Calculated properties

[PBEsol on r2SCAN+rVV10 geometries] free-standing (100) slab of polar orthorhombic (Pca21) HfO2 with 6 cation layers, polar axis c, 1×2 cell, bare, doped with 2 La for Hf and 1 O vacancy per 51 Å² cell, dopants in the middle layers (remark: not checked against measurements; the doped film is only metastable): solution energy (taking up hexagonal La2O3 and giving off monoclinic HfO2) = 0.855 eV per La, magnitude of the change on doping in the vacuum-level step = 0.73 eV
[r2SCAN+rVV10] free-standing (001) slab of polar orthorhombic (Pca21) Hf0.5Zr0.5O2 with 6 cation layers, polar axis c, Hf and Zr in alternate planes, 1×2 cell, with 2 × (OH⁻ added on the positive face and H⁺ added on the negative face), doped with 1 La for Hf and 1 interstitial H per 53 Å² cell, dopants in the outermost cation layer at the polarization's negative face (remark: not checked against measurements): solution energy (taking up hexagonal La2O3 and H2O and giving off monoclinic HfO2) = -2.251 eV per La
[LDA on r2SCAN+rVV10 geometries] unsupported 6-cation-layer ZrO2 (101) slab cleaved from the tetragonal P42/nmc phase, indexed on a 3.6 × 3.6 × 5.2 Å cell, bare, doped with 1 La for Zr and 1 interstitial H per 45 Å² cell, dopants in the outermost cation layer (remark: not checked against measurements): solution energy (taking up hexagonal La2O3 and H2O and giving off monoclinic ZrO2) = -2.495 eV per La, change on doping in the vacuum-level step (face near the dopants minus far face) = -1.18 eV